compound; space group; case; functional; remark; result
GeO₂; P4₃2₁2; (001) face, slab thickness = 5.5 Å; PBE; -; electron affinity 6.11 eV
PdTeSe; C2/m; (010) surface, 4.0 Å film; PET-OMat-S (machine-learned potential); -; surface energy 0.32 J/m²
CaZrGa2Pb2; Amm2; -; LDA; -; density of states within about 0.2 eV of the Fermi level 0.550 states/eV per atom
ScInN₂; -; (112̄0)-oriented slab, thickness ≈ 7 Å; RPBE; -; calculated smallest direct gap 1.470 eV
β-Si₃N₄; P6₃/m; neutral Hᵢ, 28-atom simulation cell, Si-rich chemical potentials; LDA; doubtful: it includes the strain energy of another functional's geometry; formation energy 3.16 eV
Y2Sc2InN5; I4/mmm; (110) surface, 4.8 Å film; PBE; -; calculated smallest direct gap 1.046 eV
wurtzite AlP; P6₃mc; (101̄0) face, slab thickness = 13.4 Å; PET-MAD-S 1.6 (machine-learned potential); -; surface energy 0.89 J/m²
TiPdSi₂; P2₁/m; (010) face, slab thickness = 5.3 Å; PBEsol; -; work function 4.54 eV